DFT results

the reaction N2* → 2 N* on Ir(111)
functional: harmonic transition-state theory on optB88-vdW//rev-vdW-DF2
remark: the same calculation in rev-vdW-DF2 missed its lab check on barriers
log10 of the forward rate constant in s⁻¹ at 200 °C: -14.2
log10 of the forward rate constant in s⁻¹ at 300 °C: -9.6
log10 of the forward rate constant in s⁻¹ at 400 °C: -6.4
log10 of the site-normalized backward rate constant in s⁻¹ at unit coverages, 300 °C: -8.0
log10 γ at 300 °C, γ = reaction probability per gas-surface collision: -20.4

the reaction Ti(NH)I3* → Ti(NH)I2* + I* on N/Ti-terminated TiN(100)
functional: harmonic transition-state theory on r²SCAN+rVV10//rev-vdW-DF2
remark: the same calculation in rev-vdW-DF2 missed its lab check on barriers
log10 of the forward rate constant in s⁻¹ at 200 °C: 7.6
log10 of the forward rate constant in s⁻¹ at 300 °C: 8.5
log10 of the forward rate constant in s⁻¹ at 400 °C: 9.1
log10 of the site-normalized backward rate constant in s⁻¹ at unit coverages, 300 °C: 10.6

reaction Cu(dmap)2* → Cu(CH3N(CH3)CH2CH(CH2)O)(dmap)* + H* on Al-terminated θ-CuAl2(001) precovered with 1.6 dmap per nm², 1.83 nm² cell, dmap: 1-dimethylamino-2-propoxide
functional: harmonic transition-state theory on rev-vdW-DF2
remark: this method missed its lab check on clean surfaces' barriers; the layer rearranges into a higher form than its reference, and a lower one may exist; the surface itself rearranges; a lower path, on which other bonds change too, may exist; may be too fast, as any rise to the separated fragments isn't counted
log10 of the forward rate constant in s⁻¹ at 200 °C: -10.4
log10 of the forward rate constant in s⁻¹ at 300 °C: -6.3
log10 of the forward rate constant in s⁻¹ at 400 °C: -3.5

reaction C6H6* → CHCHCHCHCHCH* on W(110)
functional: harmonic transition-state theory on optB88-vdW//rev-vdW-DF2
remark: the same calculation in rev-vdW-DF2 missed its lab check on barriers
log10 of the forward rate constant in s⁻¹ at 200 °C: 2.7
log10 of the forward rate constant in s⁻¹ at 300 °C: 4.5
log10 of the forward rate constant in s⁻¹ at 400 °C: 5.7
log10 kb(300 °C) in s⁻¹, backward reaction: 0.9
log10 γ at 300 °C, γ = reaction probability per gas-surface collision: 0.0